Relaxed structures from a DFT study of these cases:
- an N dangling bond (backed by two Si and one Ga) with added F near the interface of Si3N4 on the polar faces of Al0.25Ga0.75N
- an N dangling bond (backed by two Si and one Ga) near the interface of Si3N4 on the polar faces of Al0.25Ga0.75N

They can include metastable forms and reference structures, such as a clean host or a free molecule. Learned potentials proposed many of the starting structures, and made any amorphous part.

A periodic cell (Al20FGa55H20N146Si50, charge -1, net moment 1 μB), relaxed in r2SCAN:
292
Lattice="11.4786 0 0 -0.4415 11.4701 0 -0.3003 -0.2072 23.7841" pbc="T T T"
H 7.258 10.308 0.017
N 10.196 1.198 0.469
N 0.041 6.628 0.54
N 9.173 4.407 0.678
N 6.988 1.974 0.773
N 3.83 2.712 0.835
N 0.749 3.519 0.835
N 6.091 5.023 0.769
N 2.125 8.892 0.829
N 10.56 9.675 0.81
N 4.301 11.076 0.777
N 1.634 0.41 0.931
N 3.102 5.8 0.933
N 8.302 7.366 0.913
N 5.242 8.037 0.903
N 7.464 10.417 0.999
Ga 8.739 2.493 1.239
Al 0.404 1.673 1.347
Ga 10.138 7.853 1.329
Al 9.247 10.962 1.304
Ga 6.534 0.273 1.423
Ga 3.356 0.889 1.433
Ga 5.688 3.182 1.394
Ga 10.95 4.868 1.398
Ga 7.835 5.568 1.445
Al 4.762 6.263 1.447
Ga 1.792 7.043 1.37
Al 0.838 10.181 1.402
Ga 2.578 4.094 1.454
Ga 6.985 8.626 1.539
Ga 3.899 9.325 1.489
N 8.787 2.503 3.243
N 9.225 10.924 3.221
N 0.356 1.74 3.261
N 5.662 3.308 3.349
N 10.962 4.833 3.305
N 10.1 7.831 3.284
N 0.859 10.062 3.31
N 6.525 0.194 3.366
N 3.489 0.941 3.376
N 2.575 4.045 3.397
N 7.824 5.536 3.362
N 4.823 6.317 3.365
N 1.735 7.099 3.362
N 6.945 8.601 3.444
N 3.894 9.307 3.411
Ga 1.683 0.429 3.917
Ga 10.094 1.228 3.935
Ga 6.996 2 3.934
Ga 9.199 4.273 3.949
Al 3.04 5.816 3.925
Ga 10.546 9.638 3.927
Ga 3.902 2.74 3.984
Ga 0.803 3.504 3.961
Al 6.087 5.043 3.971
Ga -0.035 6.597 3.988
Ga 8.33 7.33 3.976
Al 5.213 8.067 4.011
Al 2.135 8.842 3.992
Ga 7.454 10.422 3.969
Ga 4.341 11.129 4.034
N 6.109 5.022 5.85
N 2.998 5.826 5.84
N 1.694 0.433 5.881
N 10.089 1.206 5.88
N 6.986 1.937 5.898
N 3.896 2.728 5.919
N 0.772 3.521 5.907
N 9.249 4.28 5.891
N -0.034 6.54 5.929
N 8.331 7.341 5.906
N 5.189 8.114 5.885
N 2.162 8.831 5.889
N 10.534 9.634 5.873
N 7.419 10.437 5.916
N 4.367 11.106 5.981
Al 6.544 0.192 6.536
Ga 0.38 1.709 6.547
Ga 8.761 2.481 6.517
Ga 5.668 3.24 6.535
Ga 2.569 4.03 6.52
Al 10.98 4.782 6.517
Ga 7.874 5.537 6.503
Ga 4.777 6.301 6.514
Al 1.718 7.073 6.493
Ga 10.11 7.855 6.532
Ga 6.973 8.624 6.509
Al 3.887 9.342 6.532
Ga 9.209 10.896 6.545
Ga 3.451 0.942 6.563
Ga 0.832 10.119 6.557
N 6.53 0.191 8.436
N 10.988 4.765 8.397
N 7.833 5.529 8.434
N 1.721 7.063 8.371
N 6.942 8.605 8.447
N 3.912 9.298 8.418
N 3.42 0.972 8.518
N 0.41 1.651 8.496
N 8.756 2.48 8.452
N 5.632 3.26 8.486
N 2.613 3.977 8.464
N 4.843 6.294 8.457
N 10.097 7.891 8.462
N 0.847 10.153 8.524
N 9.207 10.889 8.492
Ga 9.213 4.29 9.049
Ga -0.047 6.574 9.037
Ga 8.313 7.337 9.023
Al 5.22 8.065 9.036
Ga 10.085 1.212 9.113
Ga 6.98 1.975 9.1
Al 3.895 2.731 9.103
Ga 0.833 3.475 9.11
Al 6.111 5.009 9.053
Ga 3.033 5.79 9.08
Ga 2.143 8.803 9.15
Ga 7.424 10.386 9.09
Ga 4.301 11.103 9.076
Al 1.715 0.42 9.164
Ga 10.557 9.665 9.197
N 6.142 4.971 10.944
N -0.066 6.635 10.931
N 8.327 7.363 10.932
N 5.214 8.068 10.92
N 3.914 2.722 10.992
N 0.801 3.388 11.04
N 9.198 4.285 10.965
N 3.036 5.821 10.988
N 7.424 10.39 11.05
N 4.254 11.01 11.015
N 1.691 0.407 11.083
N 10.052 1.265 11.057
N 7.037 1.951 11.066
N 2.162 8.726 11.11
N 10.552 9.735 11.213
Ga 6.454 0.141 11.596
Al 0.352 1.663 11.627
Al 8.782 2.563 11.592
Ga 5.666 3.203 11.63
Ga 11.009 4.825 11.601
Ga 7.871 5.592 11.58
Ga 4.802 6.245 11.559
Ga 10.093 7.877 11.602
Ga 6.973 8.58 11.57
Al 3.904 9.22 11.608
Ga 3.47 0.943 11.714
Ga 2.597 4.044 11.778
Al 1.634 6.912 11.776
Ga 9.126 11.001 11.757
Ga 0.955 10.075 11.867
F 1.245 5.247 12.581
H 0.23 1.515 13.215
H 3.744 1.123 13.291
N 6.099 0.002 13.434
N 8.88 2.95 13.408
N 10.565 5.311 13.49
N 7.989 5.774 13.516
N 5.022 6.106 13.469
N 9.944 7.835 13.506
N 6.953 8.308 13.468
N 1.307 7.334 13.633
N 4.047 8.703 13.571
N 5.637 3.12 13.738
N 3.093 4.165 13.665
N 9.019 -0.004 13.814
N 1.635 9.96 13.82
H 6.627 3.32 13.918
H 4.285 9.646 13.927
Si 9.056 4.566 13.99
Si 8.354 7.423 14.016
H 0.357 2.877 14.145
Si 5.465 7.625 14.054
Si 4.63 4.628 14.232
Si -0.254 6.863 14.161
Si 2.363 8.439 14.348
H 9.327 10.979 14.36
Si 5.609 1.339 14.455
Si 6.958 11.173 14.496
Si 8.828 1.719 14.58
N 0.509 3.55 14.905
Si 2.175 3.94 15.07
Si 0.9 10.683 15.105
N 7.26 1.363 15.177
N 1.505 0.883 15.399
N 10.672 10.689 15.53
N 10.111 1.888 15.748
N 9.11 4.31 15.66
N 8.444 7.858 15.73
N 4.651 0.481 15.785
N 3.347 2.769 15.755
N 5.666 7.668 15.771
N 6.582 10.18 15.81
N -0.403 6.814 15.905
Si 10.61 3.528 15.973
N 4.757 4.835 15.972
N 2.796 8.103 16.036
Si -0.109 0.854 16.143
Si 3.015 1.208 16.164
H 8.977 5.121 16.249
N 1.974 5.289 16.233
Si 7.017 8.591 16.309
Si 9.789 7.599 16.766
Si 4.357 7.957 16.769
N 1.287 10.085 16.756
Si 5.265 10.882 16.789
H 6.419 2.073 16.939
Si 4.54 3.353 16.858
Si 3.463 5.403 17.049
Si 0.516 5.775 16.996
Si -0.371 10.227 17.144
N 11.081 4.231 17.443
N 4.247 9.603 17.421
Si 2.502 9.211 17.458
N 5.695 2.37 17.602
H 6.799 6.064 17.712
N 2.602 1.354 17.819
N 10.299 8.941 17.795
N -0.164 0.338 17.864
N 6.86 0.131 18.047
N 9.386 6.453 17.962
N 4.053 6.715 17.959
N 7.079 8.771 18.024
N 3.496 4.027 18.077
H 2.043 0.619 18.223
H 8.766 2.151 18.448
N 0.607 6.759 18.45
Si 7.919 6.005 18.664
Si 7.371 10.365 18.744
Si 2.668 2.75 18.8
Si 10.063 3.901 18.883
Si 5.926 1.284 19.02
N 9.634 2.222 18.976
N 8.349 4.438 19.198
Si 10.567 6.523 19.228
N 2.099 8.869 19.195
Si 10.351 0.701 19.276
N 8.974 10.682 19.374
Si 10.112 9.312 19.5
Si 6.496 8.133 19.585
Si 4.267 6.286 19.676
N 4.979 -0.046 19.823
N 1.284 3.038 19.822
Si 1.604 7.282 19.796
N 10.923 4.984 19.926
N 3.79 2.326 20.008
N 5.424 4.916 20.03
N 2.56 5.874 20.14
N 7.494 6.873 20.121
N 4.888 7.932 20.137
N 6.393 2.486 20.244
N 9.902 7.785 20.177
N 6.635 9.763 20.183
Si 7.109 4.051 20.297
N 2.138 0.328 20.377
Si 1.713 10.075 20.445
Si 1.117 4.665 20.466
N -0.032 9.902 20.466
Si 4.89 3.385 20.619
Si 3.77 0.759 20.657
Si 4.778 9.747 20.662
Si 1.121 1.609 20.907
N 10.98 0.95 20.997
H -0.393 10.717 20.977
Si 8.697 7.388 21.328
N 0.703 7.38 21.424
H 0.159 8.242 21.383
N 3.135 9.883 21.538
Si 7.259 10.106 21.778
N 8.361 0.296 22.015
N 7.349 4.328 22.038
N 0.768 4.836 22.182
N 9.546 6.039 22.219
N 8.21 8.762 22.183
N 4.069 0.948 22.338
N 4.508 3.657 22.278
N 5.528 10.156 22.269
H 7.558 0.839 22.358
Si 9.803 1.265 22.372
N 1.665 2.305 22.395
N 10.106 3.044 22.38
H 5.477 6.149 22.404
Si -0.163 6.25 22.503
Si 8.957 4.412 22.689
Si 5.766 4.756 22.801
Si 4.046 10.833 22.814
Si 3.42 2.42 22.898
Si 0.368 3.357 22.896
H 1.901 8.662 23.591
H 10.202 9.442 23.57
H 7.944 7.315 23.686
H 4.971 7.886 23.666

A periodic cell (Al20FGa55H20N146Si50, net moment 2 μB), relaxed in r2SCAN:
292
Lattice="11.4786 0 0 -0.4415 11.4701 0 -0.3003 -0.2072 23.7841" pbc="T T T"
H 7.266 10.295 0.018
N 10.195 1.199 0.467
N 0.04 6.63 0.541
N 9.171 4.408 0.679
N 6.987 1.973 0.772
N 3.828 2.713 0.836
N 0.748 3.52 0.835
N 6.089 5.022 0.772
N 2.124 8.891 0.83
N 10.56 9.674 0.811
N 4.298 11.079 0.776
N 1.633 0.41 0.93
N 3.1 5.799 0.935
N 8.3 7.365 0.917
N 5.241 8.036 0.906
N 7.464 10.415 1
Ga 8.736 2.493 1.239
Al 0.403 1.672 1.347
Ga 10.137 7.853 1.331
Al 9.247 10.96 1.305
Ga 6.535 0.272 1.421
Ga 3.354 0.889 1.435
Ga 5.687 3.18 1.397
Ga 10.948 4.867 1.4
Ga 7.833 5.567 1.449
Ga 1.792 7.042 1.372
Al 0.838 10.18 1.402
Ga 2.577 4.094 1.458
Al 4.76 6.263 1.45
Ga 6.984 8.624 1.543
Ga 3.899 9.325 1.489
N 8.786 2.5 3.243
N 9.225 10.92 3.223
N 0.356 1.738 3.261
N 10.962 4.83 3.308
N 10.1 7.828 3.287
N 0.859 10.059 3.311
N 6.525 0.191 3.366
N 3.489 0.938 3.378
N 5.662 3.304 3.352
N 2.575 4.042 3.4
N 7.823 5.533 3.366
N 4.823 6.313 3.369
N 1.735 7.096 3.364
N 6.946 8.597 3.448
N 3.895 9.305 3.412
Ga 1.682 0.425 3.914
Ga 10.093 1.224 3.932
Ga 6.996 1.996 3.932
Ga 9.199 4.269 3.947
Al 3.04 5.813 3.924
Ga 10.546 9.633 3.927
Ga 3.901 2.736 3.983
Ga 0.802 3.5 3.96
Al 6.087 5.039 3.971
Ga -0.035 6.594 3.987
Ga 8.331 7.327 3.978
Al 5.213 8.063 4.011
Al 2.135 8.839 3.991
Ga 7.454 10.418 3.967
Ga 4.342 11.125 4.032
N 2.999 5.819 5.844
N 1.694 0.426 5.881
N 10.089 1.2 5.881
N 6.987 1.931 5.9
N 3.897 2.722 5.922
N 0.772 3.515 5.91
N 9.249 4.273 5.892
N 6.109 5.016 5.853
N -0.033 6.534 5.932
N 8.334 7.335 5.912
N 5.19 8.108 5.888
N 2.163 8.824 5.891
N 10.535 9.626 5.877
N 7.42 10.43 5.918
N 4.368 11.1 5.982
Al 6.545 0.186 6.532
Ga 0.38 1.701 6.538
Ga 8.762 2.474 6.513
Ga 5.669 3.234 6.531
Ga 2.569 4.023 6.512
Al 10.979 4.777 6.511
Ga 7.876 5.53 6.501
Ga 4.778 6.295 6.509
Al 1.718 7.067 6.491
Ga 10.113 7.846 6.534
Ga 6.975 8.618 6.505
Al 3.888 9.336 6.528
Ga 9.21 10.889 6.541
Ga 3.451 0.934 6.556
Ga 0.832 10.112 6.553
N 6.532 0.182 8.436
N 10.986 4.759 8.396
N 7.834 5.519 8.436
N 1.722 7.053 8.375
N 6.944 8.595 8.449
N 3.913 9.289 8.419
N 3.42 0.962 8.517
N 0.409 1.641 8.494
N 8.758 2.472 8.454
N 5.633 3.252 8.489
N 2.612 3.967 8.466
N 4.843 6.286 8.459
N 10.105 7.875 8.472
N 0.849 10.143 8.524
N 9.209 10.879 8.492
Ga 9.213 4.281 9.045
Al 6.113 5.001 9.046
Ga -0.04 6.559 9.044
Ga 8.316 7.328 9.018
Al 5.221 8.057 9.029
Ga 10.085 1.201 9.106
Ga 6.984 1.965 9.09
Al 3.897 2.717 9.085
Ga 0.823 3.465 9.082
Ga 3.035 5.783 9.065
Ga 2.144 8.796 9.143
Ga 7.426 10.376 9.082
Ga 4.303 11.094 9.066
Al 1.714 0.41 9.157
Ga 10.559 9.654 9.19
N 6.143 4.966 10.947
N 8.334 7.352 10.931
N 5.213 8.055 10.919
N 3.911 2.709 10.991
N 0.794 3.386 11.023
N 9.205 4.277 10.966
N 3.037 5.798 10.989
N -0.042 6.602 10.953
N 7.426 10.379 11.047
N 4.256 11.001 11.011
N 1.687 0.399 11.082
N 10.053 1.255 11.056
N 7.036 1.945 11.065
N 2.164 8.711 11.11
N 10.555 9.717 11.213
Ga 4.806 6.238 11.544
Ga 6.457 0.13 11.584
Al 0.348 1.656 11.62
Al 8.784 2.554 11.588
Ga 5.67 3.198 11.607
Ga 11.014 4.808 11.605
Ga 7.878 5.584 11.574
Ga 10.1 7.859 11.597
Ga 6.976 8.569 11.561
Al 3.903 9.213 11.599
Ga 3.467 0.918 11.705
Ga 2.578 4.006 11.674
Ga 9.13 10.987 11.747
Al 1.649 6.903 11.782
Ga 0.952 10.062 11.859
F 1.345 5.176 12.664
H 0.241 1.567 13.213
H 3.734 1.121 13.278
N 6.111 0.003 13.426
N 8.881 2.948 13.405
N 10.582 5.301 13.487
N 7.97 5.76 13.517
N 4.963 6.111 13.476
N 9.937 7.807 13.501
N 6.94 8.289 13.46
N 1.312 7.318 13.634
N 4.038 8.708 13.569
N 3.116 4.118 13.73
N 9.028 -0.008 13.811
N 5.64 3.128 13.754
N 1.621 9.951 13.818
H 6.639 3.323 13.899
H 4.275 9.652 13.919
Si 9.054 4.565 13.983
Si 8.341 7.408 14.017
H 0.348 2.9 14.15
Si 5.448 7.638 14.054
Si -0.254 6.859 14.164
Si 4.702 4.643 14.281
Si 5.642 1.335 14.447
Si 2.356 8.44 14.35
H 9.337 10.977 14.359
Si 6.97 11.167 14.489
Si 8.838 1.714 14.573
N 0.479 3.573 14.917
Si 2.108 3.98 15.146
Si 0.894 10.685 15.1
N 7.271 1.36 15.173
N 1.503 0.891 15.376
N 10.67 10.7 15.529
N 3.32 2.819 15.716
N 9.094 4.32 15.656
N 8.436 7.861 15.726
N 4.651 0.52 15.762
N 10.108 1.895 15.75
N 5.656 7.672 15.767
N 6.575 10.183 15.802
N -0.41 6.822 15.905
Si 10.581 3.538 15.992
N 4.784 4.852 16
N 2.789 8.105 16.038
Si -0.111 0.861 16.143
Si 3.013 1.224 16.122
H 8.949 5.133 16.242
N 1.971 5.324 16.249
Si 7.011 8.595 16.31
Si 9.78 7.61 16.768
Si 4.352 7.977 16.769
N 1.285 10.099 16.75
Si 5.267 10.9 16.783
H 6.425 2.088 16.94
Si 4.551 3.372 16.869
Si 0.495 5.798 17.013
Si 3.469 5.428 17.068
Si -0.373 10.237 17.146
N 11.076 4.246 17.448
N 4.237 9.627 17.401
Si 2.495 9.223 17.459
N 5.69 2.375 17.594
H 6.8 6.072 17.709
N 2.605 1.394 17.777
N 10.294 8.952 17.792
N -0.156 0.353 17.862
N 6.854 0.144 18.039
N 9.384 6.463 17.965
N 4.058 6.736 17.967
N 7.071 8.781 18.021
N 3.482 4.029 18.055
H 2.025 0.657 18.153
H 8.748 2.165 18.479
N 0.599 6.775 18.456
Si 7.915 6.014 18.667
Si 7.366 10.377 18.741
Si 2.664 2.757 18.802
Si 10.057 3.913 18.895
Si 5.917 1.289 19.026
N 9.636 2.234 18.971
N 8.348 4.448 19.199
Si 10.56 6.536 19.239
N 2.097 8.879 19.19
Si 10.351 0.713 19.278
N 8.971 10.696 19.363
Si 10.106 9.323 19.5
Si 6.495 8.145 19.589
Si 4.27 6.303 19.692
N 4.975 -0.04 19.817
N 1.286 3.049 19.819
Si 1.601 7.294 19.801
N 10.924 4.995 19.929
N 3.804 2.327 19.986
N 5.417 4.922 20.021
N 2.559 5.883 20.133
N 7.49 6.882 20.121
N 4.887 7.946 20.141
N 6.394 2.496 20.237
N 9.894 7.799 20.18
N 6.635 9.776 20.18
Si 7.109 4.06 20.301
N 2.136 0.344 20.352
Si 1.71 10.089 20.437
Si 1.116 4.674 20.472
N -0.034 9.912 20.459
Si 4.89 3.391 20.62
Si 3.767 0.763 20.654
Si 4.775 9.758 20.664
Si 1.118 1.615 20.906
N 10.979 0.957 20.993
H -0.395 10.726 20.974
Si 8.691 7.398 21.334
N 0.7 7.386 21.421
H 0.157 8.25 21.384
N 3.128 9.899 21.53
Si 7.254 10.118 21.779
N 8.357 0.306 22.012
N 7.345 4.335 22.038
N 0.768 4.842 22.184
N 9.543 6.046 22.218
N 8.202 8.772 22.183
N 4.064 0.956 22.332
N 4.503 3.661 22.275
N 5.522 10.167 22.265
H 7.557 0.848 22.361
Si 9.8 1.271 22.377
N 1.663 2.311 22.391
N 10.105 3.05 22.377
H 5.471 6.15 22.404
Si -0.166 6.255 22.509
Si 8.955 4.417 22.692
Si 5.762 4.759 22.807
Si 4.04 10.841 22.814
Si 3.417 2.424 22.901
Si 0.366 3.361 22.898
H 1.9 8.661 23.593
H 10.202 9.442 23.571
H 7.94 7.31 23.69
H 4.972 7.884 23.669

A periodic cell (Al20FGa55H20N146Si50, charge +2), relaxed in r2SCAN:
292
Lattice="11.4786 0 0 -0.4415 11.4701 0 -0.3003 -0.2072 23.7841" pbc="T T T"
H 7.302 10.279 0.013
N 10.198 1.2 0.471
N 0.04 6.631 0.552
N 9.173 4.407 0.686
N 6.994 1.976 0.771
N 3.834 2.716 0.833
N 0.747 3.52 0.845
N 6.088 5.024 0.77
N 2.131 8.893 0.827
N 10.566 9.675 0.809
N 4.304 11.082 0.77
N 1.639 0.414 0.933
N 8.305 7.365 0.926
N 5.248 8.041 0.901
N 3.103 5.802 0.95
N 7.473 10.415 0.998
Ga 8.741 2.496 1.24
Al 0.409 1.674 1.349
Ga 10.14 7.857 1.333
Al 9.254 10.96 1.302
Ga 6.543 0.271 1.408
Ga 3.361 0.89 1.428
Ga 5.693 3.182 1.39
Ga 10.95 4.87 1.407
Ga 7.834 5.567 1.45
Al 4.766 6.27 1.445
Ga 1.795 7.049 1.371
Al 0.845 10.182 1.394
Ga 2.58 4.094 1.456
Ga 6.987 8.628 1.54
Ga 3.906 9.328 1.482
N 8.798 2.506 3.247
N 9.236 10.925 3.22
N 0.368 1.745 3.267
N 5.673 3.311 3.346
N 10.972 4.837 3.318
N 10.111 7.834 3.292
N 0.87 10.065 3.306
N 6.539 0.194 3.359
N 3.503 0.941 3.371
N 2.585 4.045 3.404
N 7.834 5.536 3.372
N 4.837 6.322 3.364
N 1.742 7.105 3.368
N 6.956 8.605 3.448
N 3.908 9.311 3.409
Ga 1.698 0.429 3.895
Ga 10.104 1.226 3.919
Ga 7.005 2 3.913
Ga 9.21 4.275 3.946
Al 3.055 5.823 3.899
Ga 10.559 9.643 3.914
Ga 3.917 2.737 3.965
Ga 0.813 3.507 3.956
Al 6.094 5.045 3.961
Ga -0.023 6.601 3.983
Ga 8.339 7.335 3.963
Al 5.226 8.07 4.003
Al 2.148 8.85 3.979
Ga 7.466 10.424 3.956
Ga 4.357 11.131 4.018
N 6.118 5.026 5.85
N 3.021 5.837 5.826
N 1.717 0.433 5.87
N 10.107 1.202 5.873
N 7.002 1.937 5.889
N 3.922 2.726 5.908
N 0.791 3.527 5.925
N 9.266 4.282 5.909
N -0.015 6.544 5.946
N 8.348 7.347 5.903
N 5.208 8.117 5.888
N 2.182 8.843 5.885
N 10.555 9.64 5.871
N 7.439 10.439 5.916
N 4.386 11.112 5.977
Al 6.563 0.194 6.515
Ga 3.471 0.945 6.539
Ga 0.399 1.696 6.503
Ga 8.774 2.467 6.479
Ga 5.69 3.239 6.512
Ga 2.611 4.041 6.462
Al 10.996 4.788 6.51
Ga 7.88 5.549 6.468
Ga 4.792 6.308 6.499
Al 1.748 7.086 6.457
Ga 10.122 7.866 6.501
Ga 6.991 8.629 6.49
Al 3.91 9.351 6.51
Ga 0.85 10.126 6.535
Ga 9.226 10.895 6.528
N 6.557 0.189 8.429
N 8.775 2.452 8.432
N 2.682 3.996 8.42
N 11.008 4.773 8.447
N 7.835 5.544 8.414
N 1.769 7.088 8.352
N 6.97 8.602 8.445
N 3.946 9.309 8.409
N 3.44 0.981 8.515
N 0.437 1.635 8.473
N 5.667 3.261 8.481
N 4.851 6.3 8.468
N 10.118 7.905 8.451
N 0.869 10.161 8.526
N 9.233 10.889 8.495
Ga 9.157 4.262 8.938
Ga 0.005 6.647 8.944
Ga 0.934 3.433 8.954
Al 6.121 5.014 9.03
Ga 8.339 7.344 9
Al 5.248 8.072 9.017
Ga 4.329 11.114 9.043
Ga 10.116 1.206 9.088
Ga 6.998 1.965 9.077
Al 3.937 2.733 9.068
Ga 3.05 5.8 9.057
Ga 2.186 8.841 9.106
Ga 7.447 10.382 9.069
Al 1.744 0.421 9.153
Ga 10.58 9.671 9.18
N 0.906 3.429 10.906
N 9.201 4.26 10.901
Ga 11.014 4.777 10.941
N 6.163 4.981 10.936
N 0.022 6.616 10.897
N 8.389 7.349 10.925
N 5.244 8.068 10.914
N 3.936 2.744 10.982
N 2.992 5.828 11.015
N 7.457 10.38 11.043
N 4.28 11.029 10.991
N 1.708 0.436 11.111
N 10.111 1.267 11.059
N 7.067 1.952 11.066
N 2.201 8.779 11.09
N 10.583 9.703 11.232
Ga 7.903 5.589 11.539
Ga 4.813 6.256 11.538
Ga 6.485 0.133 11.572
Al 0.399 1.733 11.595
Al 8.812 2.537 11.561
Ga 5.697 3.211 11.613
Ga 10.148 7.835 11.6
Ga 7.018 8.563 11.557
Al 3.956 9.248 11.595
Ga 3.512 0.951 11.682
Ga 2.625 4.036 11.696
Al 1.696 7.042 11.678
Ga 9.159 10.986 11.724
Ga 0.969 10.097 11.865
F 0.207 4.736 12.812
H 0.307 1.889 13.201
H 3.836 1.144 13.285
N 6.079 -0.052 13.399
N 8.958 2.904 13.394
N 5.027 6.091 13.443
N 8.158 5.729 13.465
N 10.079 7.615 13.507
N 7.029 8.223 13.452
N 2.899 4.304 13.608
N 1.446 7.165 13.585
N 4.093 8.697 13.558
N 5.53 3.128 13.72
N 9.023 -0.032 13.818
N 1.578 9.856 13.835
H 4.332 9.637 13.923
H 6.49 3.373 13.983
Si 9.001 4.452 14.037
Si 8.44 7.373 14.034
Si 5.511 7.598 14.046
H 0.092 3.008 14.142
N 11.046 4.93 14.121
Si 4.521 4.649 14.186
Si -0.079 6.92 14.305
Si 2.432 8.391 14.331
Si 5.536 1.299 14.384
H 9.312 10.934 14.372
Si 6.934 11.161 14.471
Si 8.817 1.656 14.556
N 0.206 3.828 14.813
N 7.227 1.368 15.092
Si 2.127 4.009 15.077
Si 0.876 10.643 15.114
N 1.446 0.875 15.348
N 10.653 10.653 15.564
N 4.604 0.491 15.742
N 3.221 2.788 15.697
N 8.971 4.299 15.714
N 8.479 7.865 15.725
N 10.093 1.872 15.759
N 5.69 7.646 15.76
N 6.564 10.176 15.782
N 4.643 4.84 15.918
N -0.373 6.864 15.987
N 2.801 8.066 16.018
Si 2.961 1.208 16.127
Si -0.136 0.814 16.17
Si 10.38 3.487 16.181
N 1.894 5.29 16.247
H 8.745 5.118 16.268
Si 7.028 8.596 16.3
Si 4.456 3.356 16.823
Si 9.783 7.632 16.828
Si 4.371 7.945 16.757
N 1.3 10.088 16.758
Si 5.247 10.891 16.771
H 6.369 2.106 16.904
Si 3.413 5.425 17.056
Si 0.483 5.781 17.087
Si -0.353 10.224 17.191
N 4.242 9.595 17.381
N 5.625 2.381 17.549
N 11.045 4.219 17.51
Si 2.509 9.195 17.466
H 6.827 6.049 17.711
N 2.566 1.377 17.778
N 10.309 8.95 17.843
N -0.163 0.349 17.878
N 6.826 0.149 18.014
N 3.436 4.033 18.044
N 9.398 6.452 17.988
N 4.042 6.718 17.954
N 7.088 8.784 18.009
H 2.127 0.6 18.247
N 0.606 6.756 18.501
Si 7.923 6.013 18.695
Si 7.351 10.391 18.732
Si 2.641 2.751 18.798
Si 5.868 1.3 18.995
H 8.617 2.19 18.95
N 9.631 2.228 18.975
Si 10.042 3.903 18.994
N 8.353 4.451 19.243
N 2.091 8.873 19.194
Si 10.347 0.702 19.303
Si 10.562 6.54 19.288
N 8.957 10.701 19.373
Si 10.092 9.33 19.546
Si 6.494 8.152 19.583
Si 4.271 6.298 19.688
N 4.952 -0.05 19.793
N 1.279 3.049 19.834
Si 1.611 7.294 19.841
N 3.811 2.313 19.952
N 5.416 4.92 20.011
N 10.93 5.002 19.972
N 7.483 6.888 20.127
N 4.883 7.946 20.119
N 6.391 2.497 20.204
N 2.57 5.882 20.156
N 9.884 7.801 20.209
N 6.625 9.784 20.168
Si 7.087 4.069 20.318
N 2.127 0.343 20.353
Si 1.706 10.088 20.447
Si 1.133 4.674 20.504
N -0.038 9.913 20.482
Si 3.76 0.757 20.65
Si 4.879 3.387 20.605
Si 4.765 9.759 20.656
Si 1.112 1.611 20.921
N 10.976 0.944 21.012
H -0.391 10.726 21.006
N 0.698 7.386 21.439
Si 8.676 7.4 21.358
H 0.162 8.254 21.406
N 3.122 9.896 21.529
Si 7.241 10.13 21.773
N 8.349 0.316 22.011
N 7.334 4.331 22.046
N 0.774 4.845 22.208
N 9.534 6.047 22.233
N 8.186 8.783 22.185
N 4.062 0.957 22.323
N 4.495 3.658 22.26
N 5.514 10.17 22.251
H 7.551 0.855 22.373
Si 9.795 1.268 22.392
N 1.661 2.311 22.398
N 10.102 3.05 22.378
H 5.455 6.146 22.397
Si -0.171 6.254 22.527
Si 8.948 4.415 22.701
Si 5.751 4.758 22.807
Si 4.038 10.842 22.811
Si 3.415 2.424 22.901
Si 0.363 3.36 22.91
H 1.909 8.66 23.59
H 10.209 9.443 23.569
H 7.941 7.304 23.699
H 4.981 7.89 23.664
